Simulation summary

r2SCAN linear response predicts that MnRbTe₃Y (Cmcm) has a magnon bandwidth from linear-response theory of 23 meV, a θ_CW (linear response) of -240 K and a magnon velocity from linear response of 15.5 km s⁻¹.
r2SCAN linear response gives CoF₆K₂Pd (P4/mmm) a magnon bandwidth from linear-response theory of 346 meV, a θ_CW (linear response) of -444 K and a magnon velocity from linear response of 41.4 km s⁻¹.
r2SCAN linear response predicts that CaReO3 (R-3c) has a magnon bandwidth from linear-response theory of 274 meV, a θ_CW (linear response) of -960 K and a magnon velocity from linear response of 94.4 km s⁻¹.
r2SCAN linear response predicts that Co₂FeLiS₄ (C2) has a magnon bandwidth from linear-response theory of 168 meV, a θ_CW (linear response) of -1117 K, a magnon velocity from linear response of 39.2 km s⁻¹ and a mean-field T_N from linear-response exchange constants of 1035 K.
r2SCAN linear response gives F₅Pd₂Rb (Imma) a magnon bandwidth from linear-response theory of 35 meV and a θ_CW (linear response) of -63 K.
r2SCAN linear response predicts that Cs₃FFe₂Te₄ (Imm2) has a magnon bandwidth from linear-response theory of 132 meV, a θ_CW (linear response) of -1036 K and a magnon velocity from linear response of 58.9 km s⁻¹.
r2SCAN linear response gives Cl₄CsTi (Cmcm) a magnon bandwidth from linear-response theory of 54 meV, a θ_CW (linear response) of -103 K, a magnon velocity from linear response of 29.8 km s⁻¹ and a mean-field T_N from linear-response exchange constants of 101 K.
r2SCAN linear response gives T-La2CuO4 (I4/mmm) a magnon bandwidth from linear-response theory of 531 meV, a θ_CW (linear response) of -224 K, a magnon velocity from linear response of 173.5 km s⁻¹ and a mean-field T_N from linear-response exchange constants of 479 K.